rev-vdW-DF2//r2SCAN+rVV10 gives the reaction Si2H6(g) + H* → Si2H5* + H2(g) (exchange with a surface group; the molecule's Si atom gives one of its own H atoms to the leaving group, and takes the surface's) at a surface Ge atom on hydrogen-covered germanium (001) 2×1 surface (2.56 nm² surface cell) (remark: not checked against measurements) a ΔE‡ (from the adsorbed state) of 2.09 eV, an energy of the transition state above the separated reactants of 1.74 eV, an E<sub>b</sub>,rev referenced to the adsorbed products of 2.28 eV and a maximum uphill energy along the full pathway through desorption, from any state to any later one of 2.09 eV.